compound	system	method	remark	result
short-circuited capacitor of tetragonal P4mm PbZr0.5Ti0.5O3(001) with Ir-terminated IrAl(001) electrodes	17 cation planes thick, ending in (Zr,Ti)O2, ordered alloy, CsCl-type IrAl strained to fit the film, abrupt single-domain model	r2SCAN+rVV10	not checked against measurements; the electrode is strained by up to 5.7%; carriers spilled into the film in r2SCAN+rVV10, so barriers and fields reflect a pinned band edge, not the interface	normal component of the zero-field polarisation for the structure at the film's mid-thickness 74.8 μC cm⁻²
shorted capacitor of polar (Pca21) Hf0.5Zr0.5O2 (001) on Ti-ended TiN(111) and under RuAl(110)	8 cation planes thick, ordered alloy, rock-salt TiN and CsCl-type RuAl strained to fit the film, abrupt single-domain model, polarization counted from cubic fluorite, polarized away from the top interface	r2SCAN+rVV10	not checked against measurements; the film became distorted at an interface	normal component of the zero-field polarization for the geometry of the film's central layers, measured from centrosymmetric cubic fluorite 43.8 μC cm⁻²; electric flux density D at mid-thickness of the film 40.8 μC cm⁻²; out-of-plane strain at the film center relative to bulk with the same in-plane lattice parameters 0.3 %; mean out-of-plane polar shift between the cation and anion sublattices in the bulk 0.29 Å